First-principles data

Crystal  Space group  System  Method  Remark  Result
Ag8In2Sn  C2/m  (001) surface, 12.7 Å film  r2SCAN+D3(BJ)  -  DOS near E$_{F}$ (about ±0.2 eV) 0.328 states/eV per atom
Ti2MoSi2  P4/mbm  -  DFT-HSE06  -  DOS near E$_{F}$ (about ±0.4 eV) 0.325 states/eV per atom
tetragonal Cd$_{5}$Se$_{4}$Te  I-4, #82  (1 0 0) facet, film thickness 14.6 Å  DFT-PBEsol  -  surface energy 0.60 J/m²
Si2CGe  Pmm2  B substituting for Si (site 6 of 6), 1 in 24  DFT-HSE06  doubtful: it includes the strain energy of another functional's geometry  substitutional energy -0.67 eV